Calculated properties

* Hg<sub>3</sub>PtSn<sub>8</sub> in Pm-3m, #221: PBEsol B<sub>0</sub> 58 GPa
* RhCoP in P4/nmm, #129: r2SCAN volume per atom 11.8 A^3/atom
* Ta<sub>3</sub>NbTi<sub>2</sub>C<sub>6</sub> in P3m1, #156: PET-OMAD-S (machine-learned potential) volume per atom 10.6 A^3/atom
* In<sub>6</sub>PAs<sub>4</sub>Sb in Pmm2, #25: HSE06 calculated min. direct gap 0.312 eV
* TaNbCu3Ti3 in P4mm: PET-OMAD-S (machine-learned potential) B<sub>0</sub> 141 GPa
* HfPd in Pmma: r2SCAN volume per atom 18.2 A^3/atom
* Sr<sub>2</sub>La<sub>4</sub>Pd<sub>3</sub>Pt<sub>3</sub> in I4/mmm, #139: PET-MAD-S 1.6 (machine-learned potential) volume per atom 24.5 A^3/atom
* HgBe<sub>3</sub>S<sub>3</sub>Se in R3m, #160: B3LYP (remark: without LO-TO splitting) top zone-centre optical mode 639 cm^-1
* KHCl<sub>2</sub> in I4/mcm, #140: r²SCAN+D3(BJ) (remark: doubtful) hole effective mass (harmonic mean over directions) 1.357 m_0
* CuAlSe2 in P-4m2, on the lattice of CuAlS2: rSCAN calculated min. direct gap 2.034 eV [measured: unstrained CuAlSe2 (chalcopyrite, I-42d): band gap = 2.65 eV (110 K)]
* LaAlTa<sub>2</sub>O<sub>8</sub> in P2/m, #10: PBEsol frequency of the lowest Γ-point optical mode (negative values denote imaginary frequencies) 16.40 cm^-1, direction-averaged optical dielectric constant 4.978, long-wavelength index of refraction (isotropic average) 2.231
* In<sub>6</sub>NP<sub>2</sub>As<sub>3</sub> in P3m1, #156, (0001) biaxial strain, ε = -2%: N12 strain energy E<sub>s</sub> 8.723 meV atom⁻¹, direction-averaged in-plane stress σ<sub>ip</sub> (positive for tension) -2.737 GPa
* AuSb<sub>2</sub> in Pnnm, #58: r2SCAN electronic DOS in a window of about ±0.2 eV centered on the Fermi energy 0.449 states/eV per atom
* Hf<sub>3</sub>TaN in Pm-3m, #221: HSE06 (remark: doubtful: it includes the strain energy of another functional's geometry) formation energy per atom -0.77 eV atom⁻¹
* LaYMo<sub>2</sub>N<sub>6</sub> in Pm, #6, under uniaxial strain of -1.2% in the [001] direction: r2SCAN a 5.678 angstrom, length of lattice vector b 3.790 angstrom, cell parameter along the c axis 7.853 angstrom, crystallographic density D<sub>x</sub> 5.214 g/cc, average nearest-neighbor distance 1.956 angstrom, d<sub>min</sub>(Y–first shell) 2.319 angstrom
* tetragonal rutile VO<sub>2</sub>, under uniaxial strain of -1% in the [110] direction: r2SCAN electronic DOS in a window of about ±0.2 eV centered on the Fermi energy 0.454 states/eV per atom, degree of spin polarisation around E<sub>F</sub> 100 %, largest on-site spin moment 0.966 Bohr magnetons, strain energy E<sub>s</sub> 1.492 meV atom⁻¹, σ<sub>uniaxial</sub> (tensile > 0) -4.945 GPa